Computed values

tetragonal FeOF (I4₁md, tetragonal) was studied in r²SCAN, where its calculated band gap equals 1.45 eV.
orthorhombic Te₄O₁₁F₂ (C222₁, orthorhombic) was studied in r²SCAN, where its calculated band gap equals 1.05 eV.